Computed values

PtAuTeO6 [C2/c], 197Au Mössbauer spectrum; r²SCAN; quadrupole splitting (Au) -1.39 mm/s; field gradient Vzz (Au) -12.6 ×10²¹ V/m²; field gradient's asymmetry (Au) 0.47
Sc5IrGa4 [P4/mmm], 193Ir Mössbauer spectrum; r²SCAN; quadrupole splitting (Ir) -1.02 mm/s; field gradient Vzz (Ir) -6.59 ×10²¹ V/m²; field gradient's asymmetry (Ir) 0.00
6H-perovskite Ba3InIr2O9, 193Ir Mössbauer spectrum; r²SCAN; quadrupole splitting (Ir) 4.96 mm/s; field gradient Vzz (Ir) 32.2 ×10²¹ V/m²; field gradient's asymmetry (Ir) 0.00
Pd4AuSe [C2/c], 197Au Mössbauer spectrum; r²SCAN; quadrupole splitting (Au) 0.35 mm/s; field gradient Vzz (Au) 3.22 ×10²¹ V/m²; field gradient's asymmetry (Au) 0.40
CeIrGeH [P-6m2], 193Ir Mössbauer spectrum; r²SCAN; quadrupole splitting (Ir) 4.30 mm/s; field gradient Vzz (Ir) 27.9 ×10²¹ V/m²; field gradient's asymmetry (Ir) 0.00
Ba2AuSn3 [Fmmm], 197Au Mössbauer spectrum; r²SCAN; quadrupole splitting (Au) 2.66 mm/s; field gradient Vzz (Au) 25.0 ×10²¹ V/m²; field gradient's asymmetry (Au) 0.02
Li4Ir2GaSi [P-4m2], 193Ir Mössbauer spectrum; r²SCAN; quadrupole splitting (Ir) 0.70 mm/s; field gradient Vzz (Ir) 3.97 ×10²¹ V/m²; field gradient's asymmetry (Ir) 0.96
Li2BiIrO6 [R3], 193Ir Mössbauer spectrum; r²SCAN; quadrupole splitting (Ir) 0.42 mm/s; field gradient Vzz (Ir) 2.74 ×10²¹ V/m²; field gradient's asymmetry (Ir) 0.00